When the Σ5 (210)[001] symmetric tilt grain boundary in diamond-cubic Si is calculated with r²SCAN (remark: not checked against measurements), the E$_{GB}$ is 0.424 J/m^2 and the GB excess volume per unit area is 0.03 angstrom.
We ran ωB97M-V/C-PCM//B3LYP-D4 on the reaction H$_{2}$O + SiH(GeH$_{3}$)(SiH$_{3}$)$_{2}$ → Si(OH)(GeH$_{3}$)(SiH$_{3}$)$_{2}$ + H$_{2}$ in aqueous solution (1 mol dm⁻³ in pure water, undissociated forms, no explicit solvent) (remark: checked against only a few measurements) and found that its Gibbs free energy change for the reaction at 25 °C is -43.1 kJ/mol.
We ran PBEsol ΔSCF on r²SCAN+rVV10 geometries on a surface Si atom (bonded to 3 Si and 2 Ti, and to O of the adsorbate; 0.6 Å above the adsorbate-free surface's top heavy atom) beside intact adsorbed RuO4 on TiSi$_{2}$(001) (Strukturbericht C54, clean surface) (at a coverage of 0.64/nm²) (remark: its lab check passed, but had no case like this; the thin slab distorts; the surface is metastable, as it has a lower form; partly dissociated, with a bond stretched by over 18%; at best metastable, as a reacted form is lower; a bond of the surface opens) and found that its BE(Si 2p3/2) relative to the Fermi edge with single-line experimental calibration is 100.00 eV and its Si 2p3/2 relative binding energy (substrate line set to zero) is 0.85 eV.
We ran RPBE//rev-vdW-DF2 on the reaction Ru(C6H6)(chd)* → Ru(cyclo[CCHCHCHCHCH])(chd)* + H* on Ru(0001) precovered with 2.5 CN per nm² (1.59 nm² cell, chd: 1,3-cyclohexadiene) and found that its activation energy from the adsorbed reactant is 0.68 eV and its reverse activation energy relative to the separately adsorbed products is 2.55 eV.
We ran HSE06 on r²SCAN geometries on an O atom (bonded to 1 In and 3 Zn; 2.86 Å from the defect) at an O vacancy holding one H (charge +1; as H on metal; the missing O was bonded to 4 Zn; nearest metals Zn at 2.1 Å, Zn at 2.3 Å, Zn at 2.4 Å, Zn at 2.6 Å and Zn at 3.3 Å) in amorphous In-Ga-Zn oxide (In:Ga:Zn = 1:1:4) (remark: such values missed their lab check; a learned potential made the glass; includes a lasting rearrangement of the glass) and found that its ¹⁷O C_Q is 2.42 MHz.
When the reaction NH3(g) → NH2* + H* (dissociative adsorption; NH2 goes to the Si atom and H to the Ge atom) at the two atoms of one dimer (bare Si and bare Ge) on otherwise H-covered Si(001)-2×1 (2.36 nm² cell) is calculated with transition-state theory on r²SCAN+rVV10 (remark: this method missed its lab check on barriers), the decadic logarithm of the rate per available site in 1/s, from the gas phase over the barrier, at 1 Torr and 800 °C is 4.9, the decadic logarithm of the rate per available site in 1/s, from the gas phase over the barrier, at 1 Torr and 1000 °C is 4.5, the common logarithm of the rate constant in s⁻¹ for the adsorbed reactant to cross the barrier at 400 °C is 6.8, the common logarithm of the rate constant in s⁻¹ for the adsorbed reactant to cross the barrier at 600 °C is 8.2, the common logarithm of the rate constant in s⁻¹ for the adsorbed reactant to cross the barrier at 800 °C is 9.1 and the common logarithm of the rate constant in s⁻¹ for the adsorbed reactant to cross the barrier at 1000 °C is 9.7.
We ran r²SCAN+rVV10 on a Ta atom (in CH3Cl3Ta; bonded to C and 3 Cl, and to 2 O of the surface) of the adsorbed product of the step O-TaCl4* + AlMe3 → O-TaMeCl3* + AlMe2Cl (earlier: TaCl5 binds at O-H and loses Cl as HCl) on hydroxylated α-cristobalite SiO$_{2}$(101) (single silanols, 4.9 OH/nm²) (at a coverage of 0.61/nm²) (remark: the product may have lower forms) and found that its d(Ta–C) is 2.11 angstrom, its minimum Ta–Cl bond length is 2.35 angstrom, its d$_{max}$(Ta–Cl) is 2.36 angstrom, its shortest Ta–O_surf bond distance is 1.88 angstrom, its length of the longest bond from tantalum to surface oxygen is 2.53 angstrom and its height above the topmost non-hydrogen atom of the adsorbate-free surface is 1.4 angstrom.
When an extra Y atom in hydrogenated amorphous silicon carbonitride (SiCN:H) with 39% H (Fermi level at mid-gap) is calculated with r²SCAN (remark: not checked against measurements; the glass is a bond-switching model), the most stable charge state is 1 e.
We ran ωB97M-V//r²SCAN+rVV10 on the reaction H2(g) + CH3* → H* + CH4(g) (exchange with a surface group; the molecule's H atom bonds to the surface group's C atom, and the rest of the molecule stays on the surface) at a surface In atom on H-terminated InN(0001) apart from the reaction site (3/4 ML H, with an H-terminated In neighbour, 1.30 nm² supercell) (remark: not checked against measurements) and found that its ΔE$_{ads}$ before reaction (negative if bound) is -0.22 eV, its reaction energy after desorption of the gaseous product, relative to the separated reactants is -0.25 eV, its ΔE$_{rxn}$ from the separated reactants to the adsorbed products, prior to desorption is -0.67 eV and its desorption energy of the gas-phase product is 0.42 eV.
When gaseous TiF2(OH)2 (name: difluorodihydroxotitanium) is calculated with CCSD(T)//ωB97X-D3(BJ) (remark: not checked against measurements), the vertical ionization potential is 12.58 eV, the adiabatic ionisation energy is 11.49 eV, the VEA is -0.09 eV and the adiabatic electron affinity E$_{ea}$ is 0.92 eV.
We ran r²SCAN+rVV10 + SOC on palladium adatom on free-standing single-layer 1T-SnS$_{2}$ (remark: such values missed their lab check) and found that its E(2+/+) - E$_{VBM}$ is -0.09 eV, its E$_{CBM}$ - E(2+/+) is 2.04 eV, its vacuum-aligned ε(+2/+1) is -7.20 eV, its E(+/0) - E$_{VBM}$ is 0.60 eV, its E$_{CBM}$ - E(+/0) is 1.35 eV and its vacuum-aligned ε(+1/0) is -6.51 eV.
We ran HSE06 on r²SCAN+rVV10 geometries on wurtzite AlN containing 16.7 at.% lutetium relative to total cations (stress-free, single Al$_{40}$Lu$_{8}$N$_{48}$ special quasirandom structure, lowest-barrier path found without constraints for polarization reversal in 48 formula units) and found that its theoretical E$_{gap}$ (at the transition state) is 4.32 eV.